crystal & space group & system & method & remark & result \\
\hline
C & #227 & interstitial Fe, neutral charge state, spin magnetic moment 2 μB & PBEsol (partly with r²SCAN force constants) + T-matrix & not checked against measurements; leaves out scattering by the defect's spin or reorientation; from a small supercell, whose images affect the defect strongly & resonant phonon-scattering frequency 7.2 THz \\
bare W(110) & - & reaction Mo(NtBu)2(NMe2)2 → Mo(NtBu)(NMe2)2* + NtBu* (Mo(NtBu)2(NMe2)2 = bis(tert-butylimido)bis(dimethylamido)molybdenum) at a full inhibitor layer of pyridine (bound by pyridine → C5H4N* + ½ H2; 4.7 per nm²), 1.48 nm² cell & r²SCAN+rVV10 & not checked against measurements; a surface atom is drawn up, over an unknown barrier; from a constrained structure, not a true saddle & transition-state energy (relative to the separated reactants) 5.65 eV; activation barrier (from the adsorbed state) 6.39 eV; shift of the transition-state energy by the inhibitor (inhibited less uninhibited surface, each at its best site) 10.83 eV \\
an isolated pair of neutral Ti and Sr atoms & - & lowest electronic state found, head-on collision, by centre-of-mass energy & scalar-relativistic CCSD(T) & not checked against measurements; less sure, as one determinant describes the pair poorly & distance of closest approach (at 1 eV) 2.594 Å; distance of closest approach (at 3 eV) 2.048 Å \\
methylated amorphous SiO2 (a model of SiOCH), with 2.8 Si-CH3 and 1.4 OH per nm² & - & GeH4 adsorbed, 1.45 nm² cell & optB88-vdW//r²SCAN+rVV10 & not checked against measurements; one patch of a glass that a learned potential made; the slab may have a lower form & molecular adsorption energy (negative if bound) -0.42 eV \\